With r²SCAN with the RPA's correction, we obtain for a neutral Pd vacancy (V_Pd) in CsCl-type CaPd a RPA-corrected E_f(V_Pd) of 1.25 eV.
With r²SCAN with the RPA's correction, we obtain for a neutral Pd vacancy (V_Pd) in Heusler ScPd2Al a RPA-corrected E_f(V_Pd) of 1.69 eV.
Calculations on a neutral Pd vacancy in YPd [Pm-3m] with r²SCAN with the RPA's correction yield a RPA-corrected E_f(V_Pd) of 2.03 eV.
With r²SCAN with the RPA's correction, we obtain for a neutral Pd vacancy (V_Pd) in α-NbPd3 a RPA-corrected E_f(V_Pd) of 2.25 eV.